{"compound": "first intermediate for cleavage by aqueous F⁻ of the Si–N bond joining Si(OH)₃ to N(CH₃)SiH₃ in a SiCN cluster model", "system": "3 further explicit waters, etchant at 1 mol/L, associative path; at this point: adduct", "method": "ωB97M-V/SMD//B3LYP-D4", "Wiberg bond index of the Si–N bond to the leaving group": 0.69, "net atomic charge of the silicon centre from intrinsic atomic orbitals [e]": 1.86, "charge of the departing N atom in the intrinsic atomic orbital basis [e]": -1.01, "Wiberg bond index of the newly formed Si–F bond": 0.48}